Computed values

When CaMn2P2 [P2_1/m] is calculated with DFT (PBEsol) (remark: doubtful), the average distance from the P site to the atoms in its nearest-neighbour shell is 2.458 Å.